compound; space group; method; remark; ΔH_f [eV atom⁻¹]
TiLiNaTeO6; R3, no. 146; r2SCAN meta-GGA; -; -2.1
Mg2Cd2BeSe5; Imm2; HSE06 hybrid DFT; -; -1.0
SrPtAl2; R3m; BEEF-vdW; -; -0.7
SnSr2Se3; P-3m1, no. 164; vdW-DF-cx; -; -1.7
BaSrB2S5; P1; DFT (PBEsol); -; -1.2
Zr4N2AsSb; P-6m2, no. 187; SevenNet-l3i5 (machine-learned potential); doubtful: it relaxed to a cell whose proportions differ from the given one's by over 8%; -1.3
CaIr2SiPb; I4mm, no. 107; HSE06 hybrid DFT; -; -0.6
Zr4Ti2AgIn; Pm; SevenNet-l3i5 (machine-learned potential); -; -0.1
Al2NiY; Cmcm, no. 63; DFT (PBEsol); -; -0.7
MoW4NbC6; P-6m2, no. 187; PET-OMat-S (machine-learned potential); -; -0.2
PbLi2GeS3Se; Cm, no. 8; optB88-vdW; -; -1.0
Ti4CN3; Cmmm, no. 65; HSE06 hybrid DFT; doubtful: it includes the strain energy of another functional's geometry; -1.7
Cd4Mg2SeSTe4; C2, no. 5; PET-OMAD-S (machine-learned potential); -; -0.5
CsRb2MgBr5; Immm; PET-MAD-S 1.6+D3(BJ) (machine-learned potential); -; -2.1
AlZrSr2O6; Fm-3m, no. 225; r2SCAN meta-GGA; -; -3.2
FePb3SeTe3; R3m; r2SCAN meta-GGA; not the ground state; -0.3